Computed values

Task: estimate the r²SCAN+rVV10 result for the (100) surface of CuAu-ordered InGaP2 (P-4m2).
Answer: γ$_{surf}$ 0.92 J/m²

Q: What does a thermal average over PBEsol's bands (fitted to HSE06's, with spin-orbit coupling) give for BaZnO$_2$ (P3$_1$21, #152)?
A: The HSE06 hole conductivity mass m*$_{cond}$ is 4.353 m₀.

Task: estimate the r2SCAN meta-GGA result for CuSbS$_3$ (R$\bar{3}$, #148).
Answer: high-frequency dielectric constant ε$_∞$ (r2SCAN) 11.82

Q: What does r2SCAN meta-GGA give for Ti$_3$V$_2$Ge$_3$ (P6$_3$/mcm, #193)?
A: The calculated density is 6.35 g/cm^3, the energy above the convex hull of competing phases is -29 meV/atom, the cohesion energy is 5.06 eV/atom and the N(E$_F$) is 0.43 per eV per atom.